Computed values

According to r²SCAN, the (10-12) surface of Lu2NS in P63/mmc has a work function of 3.23 eV. At the r²SCAN level, a (211)-oriented surface of Fe8Mn in I4/mmm, no. 139 shows a surface energy of 2.54 J/m2. At the r²SCAN level, a (010)-oriented surface of ZrCuKSe3 in Cmcm, no. 63 shows an ionization potential of 2.06 eV. According to r2SCAN+U+rVV10, VSCl in C2/m, no. 12 has a density of 3.25 g/cm³. At the r2SCAN+D4 level, a (01-12)-oriented surface of SiTe (silicon monotelluride) in R3m, no. 160 shows a surface energy of 0.35 J/m2. According to r2SCAN+U, NiAsO3 in P-31m, no. 162 has a density of 4.80 g/cm³ and an energy above competing phases of 89 meV/atom. At the r²SCAN level, Mg3Ge9B36C in R3m, no. 160 shows a largest coupling of a longitudinal thickness vibration of 6.1 %, a largest longitudinal piezoelectric strain coefficient of 6.4 pC/N, a largest longitudinal piezoelectric stress coefficient of 1.83 C/m², a largest transverse coefficient e31,f of a clamped film of 0.24 C/m², a largest longitudinal piezoelectric voltage coefficient of 34.7 mV m/N and a largest harvesting figure e31,f²/ε of 0.3 GPa. According to evGW0 from r2SCAN, K4CdAs2 in R-3m has a least direct gap by evGW0 of 1.95 eV. According to HSE, ordered Hg0.25Cd0.75Se in P-43m, no. 215 has a calculated band gap of 1.06 eV. According to r2SCAN+rVV10, Nb6GaSn in Pm-3 has a spin polarisation of the current, negative for the minority spin of -11 %, a root-mean-square Fermi velocity of 2.84 10⁵ m/s, a lowest plasma frequency of any direction of 3.74 eV, a resistivity times mean free path of 11.4 10⁻¹⁶ Ω m², a resistivity times mean free path, along the best axis of 11.4 10⁻¹⁶ Ω m² and a resistivity times mean free path, along the worst axis of 11.4 10⁻¹⁶ Ω m². At the rev-vdW-DF2 level, LaCF in C2/m, no. 12 shows a formation energy of -2.09 eV/atom. According to Boltzmann equation in PET-OMat, on a structure that the potential relaxed and DFT didn't, Cu2NiTeO6 in Ibca (temperature: 300) (remark: without scattering by spins) has a lattice thermal conductivity along b at 300 K by the Boltzmann equation in a learned potential of 2.11 W/(m K) and a lattice thermal conductivity along c at 300 K by the Boltzmann equation in a learned potential of 1.78 W/(m K). At the Boltzmann equation in r2SCAN level, RuIr2Te6 in C2/m shows a share of the lattice thermal conductivity that is tunnelling between modes at 300 K by the Boltzmann equation in r2SCAN of 0.60 % and a mean width of the phonons, as a share of their frequency, in r2SCAN at 300 K of 0.3 %. At the HSE level, PbBi4Te7 in P-3m1 shows a calculated band gap of 0.74 eV. Experimentally, it has a band gap of 0.2 eV. According to r²SCAN, a (331)-oriented surface of ordered GaAs0.875P0.125 in F-43m, no. 216 (remark: may be polar) has a surface energy of 0.93 J/m2. According to r2SCAN+rVV10, CdHgMg2Se4 in I-4, no. 82 has a formation energy of -0.96 eV/atom. At the r²SCAN level, Ti2CdO5 in Cmcm, no. 63 shows a magnetic moment of 0.00 μB/atom. At the Boltzmann equation in r2SCAN+U level, VMnO4 in Cmcm, no. 63 (temperature: 300) (remark: without scattering by spins) shows a mean lattice thermal conductivity in r2SCAN+U at 300 K of 6.90 W/(m K), a lattice thermal conductivity in its worst direction at 300 K by the Boltzmann equation in r2SCAN+U of 5.54 W/(m K) and a ratio of the best direction's lattice thermal conductivity to the worst's at 300 K by the Boltzmann equation in r2SCAN+U of 1.37. According to r2SCANh, Lu2Sn2O7 (lutetium stannate) in Fd-3m, no. 227 has a formation energy of -2.80 eV/atom. According to r2SCAN+rVV10, Au2S3 in Fdd2 has a volume of 25.5 Å³/atom. At the HSE level, Ti4Li2O9 in P-3c1, no. 165 shows a calculated least direct gap of 4.73 eV. According to PBEsol, with the gap widened to HSE06's, Al2Zn2S5 in P21, no. 4 has an electronic permittivity with the gap widened to HSE06's of 4.7 and a static permittivity with the gap widened to HSE06's of 7.5. At the r²SCAN level, CrB-type NiPr shows a shear modulus of 16 GPa and a Young's modulus of 44 GPa. According to optB86b-vdW, IrTa8 in R-3, no. 148 has a volume of 17.3 Å³/atom.